Calculated properties

At the DD-r²SCAN level, the vacancy-vacancy pair (V_O–V_O) in alpha-Al2O3 (space group R-3c, #167) (total magnetic moment 1 μB for q = -1 and 0 μB for q = -2) (remark: such values missed their lab check) shows a classical (Franck-Condon) emission energy for radiative electron capture at charge -1 of 0.16 eV, a vertical optical ionization energy, electron to the conduction band, initial charge state -2 of 2.61 eV, a vertical emission energy for radiative capture of a hole by the defect in charge state -2 of 7.54 eV and a vertical optical transition energy for hole ionization at q = -1 of 9.99 eV.